HSE06 hybrid DFT predicts that orthorhombic LiNaSiN2 [No. 46] has a calculated min. direct gap of 4.58 eV and a mass density of 2.24 g cm⁻³. r2SCAN meta-GGA gives monoclinic TcCoDy2O6 [No. 14] a mass density of 8.43 g cm⁻³. r2SCAN meta-GGA predicts that triclinic FeNiF5 [No. 2] has a formation energy from the elements of -2.43 eV/atom. r²SCAN+rVV10 predicts that Li2BaGe [Pmmn] has a mean atomic volume of 24.7 Å3/atom. DFT (PBE) gives tetragonal Ti4ON4 [No. 87] (without spin polarization) a bulk modulus of 233 GPa. r2SCAN meta-GGA gives MnRuF6 [R-3] a maximum atomic magnetic moment μ_max of 4.00 μ_B and a saturation magnetization of 0.34 T. r²SCAN with the coupling to phonons gives hexagonal AuNb2C [No. 194] a γ (r2SCAN) of 6.89 mJ/(mol K²). r²SCAN+U predicts that triclinic FeMnYSrO6 [No. 2] has a net spin moment of 0.80 μB per atom. r2SCAN meta-GGA gives trigonal WAl2O6 [No. 162] a net spin moment of 0.00 μB per atom. DFT (PBE) predicts that La2YPt2 [P4/mbm] has a net spin moment of 0.00 μB per atom. r2SCAN meta-GGA predicts that tetragonal MnNa4OF4 [No. 129] has a calculated min. direct gap of 2.48 eV. an optimally tuned hybrid (PBE-based, with a spin-orbit correction) predicts that paraelectric antimony sulfide iodide has a calculated Eg^dir − Eg (optimally tuned hybrid) of 0.13 eV. r2SCAN meta-GGA predicts that tetragonal Mo2Nb2GdH4 [No. 139] has a mean atomic volume of 11.8 Å3/atom. HSE06 hybrid DFT gives Mg(OH)2 [Cm] a calculated min. direct gap of 6.38 eV. DD-r²SCANH with spin-orbit coupling gives orthorhombic VLiRb2O4 [No. 36] an energy by which the lowest direct gap exceeds the band gap with the DD-r2SCANH functional of 0.06 eV. r²SCAN+U predicts that NbVF6 [Fm-3m] has a mean atomic volume of 16.4 Å3/atom. an independent-particle absorption spectrum (r²SCAN+U, shifted to HSE06's gap) gives rhombohedral CrAl3O6 [No. 146] (gap: HSE06, wavelength: 589, thickness: 500) a calculated absorption onset offset E_onset − Eg of 0.08 eV, a difference in optical absorption threshold between polarizations of 0.09 eV, an α at λ = 589 nm of 0.00 per μm, a maximum theoretical power conversion efficiency (PCE) of a solar absorber layer 500 nm thick of 0.0 %, a 589 nm refractive index of 1.85 and an optical anisotropy Δn (589 nm) of 0.011. r²SCAN+U predicts that monoclinic CrCO3 [No. 11] has a formation energy from the elements of -1.67 eV/atom. HSE06 hybrid DFT gives monoclinic Ag4K2S3 [No. 12] a calculated band gap of 0.88 eV. r2SCAN meta-GGA gives orthorhombic BeK2S2 [No. 72] a net spin moment of 0.00 μB per atom. r²SCAN+U gives tetragonal FeRb2F7 [No. 139] a mass density of 3.72 g cm⁻³ and an E_compound − E_competing phases of 64 meV atom⁻¹. r2SCAN meta-GGA gives AlTiO3 [R32] a calculated band gap of 0.40 eV. r2SCAN meta-GGA gives orthorhombic ordered Cs0.5Rb0.5PaSe3 [No. 38] a formation energy from the elements of -1.63 eV/atom. HSE06 hybrid DFT gives WMoO6 [R3] a calculated band gap of 3.56 eV.